## Sr6CaZr(BO3)6 (R-3), neutral Ca vacancy, Ca-rich
DFT-r2SCAN results
unrelaxed formation energy: 11.64 eV

## Cu3SiO4 (I-42m)
DFT-r2SCAN results
wavelength (dip in reflectance): 740 nm
reflectance (dip in reflectance): 6 %

## SrZnOTe (P6_3mc)
DFT-r2SCAN results
hole polaron mass: 0.99 m_e

## HfTiO4 (I41/a), Hf on Ti's site, in the growth that favours it most
r2SCAN with HSE06 band edges results
formation energy with Fermi level at valence band top (charge 0): 0.18 eV

## Sr4PaN4 (C2/m)
r2SCAN+rVV10 shifted to the HSE06 gap results
refractive index at long wavelengths: 2.62
electronic permittivity: 6.86
refractive index at 589 nm: 3.09
birefringence at long wavelengths: 0.262
birefringence at 589 nm: 0.327
onset of direct absorption at 1 per μm: 1.44 eV

## Cu2HgSnTe2S2 (Fmm2)
r2SCAN+rVV10 results
rms displacement at 298 K (Cu, a): 0.142 Å
rms displacement at 298 K (Cu, b): 0.150 Å
rms displacement at 298 K (Cu, c): 0.152 Å
rms displacement at 298 K (Hg, a): 0.150 Å
rms displacement at 298 K (Hg, b): 0.202 Å
rms displacement at 298 K (Hg, c): 0.150 Å

## YCoNi (Imma)
r2SCAN + SOC results
orbital moments (spins along [0 1 0.85], Y): -0.001 μB
orbital moments (spins along [0 1 0.85], Co): 0.075 μB
orbital moments (spins along [0 1 0.85], Ni): 0.027 μB
orbital moments (spins along [0 1 −0.58], Y): -0.003 μB
orbital moments (spins along [0 1 −0.58], Co): 0.072 μB
orbital moments (spins along [0 1 −0.58], Ni): 0.019 μB

## Sr2Cu (Pnma)
r2SCAN+rVV10 results
net magnetic moment: 0.00 μB/atom

## Sr2IrAl3 (P6_3/mmc)
DFT-r2SCAN results
quadrupole coupling size (Ir): 255 MHz
highest NQR line (Ir): 127 MHz

## Ca6PtAg (Amm2)
DFT-r2SCAN results
field gradient Vzz (Pt): 7.70 ×10²¹ V/m²
field gradient's asymmetry (Pt): 0.05

## AlP1−xSbx (x = 0.5625)/InxGa1−xP (x = 0.875) heterojunction, pseudomorphic on InP(001)
HSE06 + SOC results
remark: the electron barrier from the first layer into the second and hole barrier from the first layer into the second missed their lab checks
electron barrier from the first layer into the second: -0.455 eV

## HfAuIn (I4/mmm)
DFT-r2SCAN results
field gradient Vzz (Hf): 17.2 ×10²¹ V/m²
quadrupole coupling size (Hf): 1399 MHz
highest NQR line (Hf): 300 MHz
field gradient Vzz (Au): -15.4 ×10²¹ V/m²
field gradient's asymmetry (Au): 0.00

## BaNbSbO6 (P-31c), tungsten replacing antimony, Δμ at the growth limit of lowest defect ΔHf
r2SCAN with HSE06 band edges results
remark: further charges may be stable
formation energy with Fermi level at valence band top (charge +1): -2.88 eV
formation energy with Fermi level at valence band top (charge 0): 0.60 eV
formation energy with Fermi level at valence band top (charge -1): 5.44 eV

## rhombohedral molybdenum disulfide, molybdenum-on-sulfur antisite, Wyckoff position 3a (0, 0, 0.25)
DFT-HSE06 results
transition level above valence band (+1/0): 0.34 eV
transition level below conduction band (+1/0): 0.94 eV
transition level above valence band (0/-1): 0.70 eV
transition level below conduction band (0/-1): 0.59 eV

## Na2AuZn3 (R-3m)
DFT-r2SCAN results
quadrupole coupling size (Au): 161 MHz
highest NQR line (Au): 80.5 MHz

## HfZrAuN (Cmcm), 197Au Mössbauer spectroscopy
DFT-r2SCAN results
quadrupole splitting (Au): 3.12 mm/s
field gradient Vzz (Au): 29.4 ×10²¹ V/m²
field gradient's asymmetry (Au): 0.08

## KBr (001)–Be (0001) interface
r2SCAN+rVV10 results
spacing: 3.44 Å

## BaRhIrGa2 (P4/nmm)
DFT-r2SCAN results
field gradient Vzz (Ir): -10.4 ×10²¹ V/m²
field gradient's asymmetry (Ir): 0.00
quadrupole coupling size (Ir): 204 MHz
highest NQR line (Ir): 102 MHz

## CaSi7N10 (Pc)
DFT-r2SCAN results
remark: signs depend on the cell's orientation
second-harmonic coefficient (d13): -0.30 pm/V
second-harmonic coefficient (d33): -0.12 pm/V

## CsMnGa2(PO4)3·2H2O (C2/c)
r2SCAN + SOC results
magnetic anisotropy constant: 0.0087 MJ/m³
magnetic anisotropy energy: 0.016 meV per magnetic atom

## Pna21 BiInO3(010) on Fm-3m HfO2(110)
r2SCAN+rVV10 with HSE06 band edges results
remark: this method missed its lab check
conduction offset (film less substrate): -1.39 eV

## ZnCrSnS4 (Imma)
r2SCAN + SOC results
orbital moments (spins along c, Cr): -0.017 μB
orbital moments (spins along a, Cr): -0.017 μB

## SrCo2In5 (Immm)
r2SCAN + SOC results
orbital moments (spins along [0 1 −3], Co): 0.099 μB

## YZnSn (P6_3/mmc)
HSE06 + SOC results
undoped Seebeck coefficient with scattering by density of states (300 K): -9 μV/K

## AmSi2O2N2 (P1)
r2SCAN shifted to the HSE06 gap results
direct absorption at 589 nm: 4.5 per μm

## Ba4Ir3TaO12 (R-3m)
r2SCAN shifted to the HSE06 gap results
direct absorption at 589 nm: 29 per μm

## Dy2Zn(SO4)2(TeO3)2 (P-1), calculated at 300 K
DFT-r2SCAN results
frequency below which heat is carried in 100 nm grains (90%): 198 cm-1

## FeCoNiIr (Pmmm)
DFT-r2SCAN results
field gradient's asymmetry (Ni): 0.01
field gradient Vzz (Ir): 3.89 ×10²¹ V/m²
field gradient's asymmetry (Ir): 0.47

## Li2CrCl4 (C2/m)
r2SCAN + SOC results
orbital moments (spins along b, Cr): -0.008 μB

## InRhO3 perovskite
GW (G₀W₀@r2SCAN) results
computed least direct gap: 1.69 eV
computed band gap with spin-orbit coupling: 1.68 eV
computed least direct gap with spin-orbit coupling: 1.68 eV

## ordered Mg0.2Zn0.8O (P3m1)
DFT-r2SCAN results
rms displacement along one axis at 0 K (Mg): 0.050 Å
rms displacement along one axis at 0 K (Zn): 0.043 Å
rms displacement along one axis at 0 K (O): 0.054 Å

## PdGeSeS2 (C2/m), native sulfur interstitial, Δμ at the growth limit of lowest defect ΔHf
r2SCAN+rVV10 with HSE06 band edges results
remark: further charges may be stable
formation energy with Fermi level at valence band top (charge -1): 3.93 eV